{"compound": "EI fragmentation Ir(OH)3 + e⁻ → [OH]⁺ + Ir(OH)2 + 2e⁻ (gas phase)", "method": "B2GP-PLYP-D3(BJ)//ωB97X-D3(BJ)", "remark": "not checked against measurements; a ground state's spin is unsure", "E_th (thermochemical, 0 K) [eV]": 16.30}
{"compound": "InP (110) surface, bare before adsorption, with 10.9 × 10¹⁴ Cl atoms/cm² adsorbed", "system": "1.47 nm² slab cell", "method": "RPBE//r2SCAN+rVV10", "remark": "a rebuilt layer, which a real surface needn't reach; r2SCAN+rVV10 missed its lab check on level shifts", "ΔE_vac vs. the unmodified surface (referenced to the potential deep in the slab) [eV]": 0.56}
{"compound": "N substituting for O, with H added, near the a-HfO2/a-InGaZn4O7 interface", "system": "in the amorphous InGaZn4O7, 0.5 Å away from interface 1", "method": "TASK", "remark": "one site in one model; the glass itself may hold the carrier; the passivant doesn't stay bonded at the defect; a nearby site is lower; a lower state of another sort isn't counted; includes a wider rearrangement of the stack; its depth differs with its charge; the same calculation in HSE06 missed its lab check", "+4/+3 CTL referenced to the VBM of amorphous InGaZn4O7 [eV]": 0.75}
{"compound": "diamond(111), with one H on each top C atom", "system": "band of the rock of CH3 bonded to Si (mixed with the motion of the slab's own bonds; the higher in wavenumber of 2 such; 3 modes per cell) at the reacting site after the step C-H* + SiMe3(NMe2) → C-SiMe3* + HNMe2, 0.9 nm² cell", "method": "rev-vdW-DF2", "remark": "not checked against measurements; the product may have lower forms; less sure, as it couples to atoms that were held", "IR intensity per cell with the field normal to the surface [km/mol]": 27}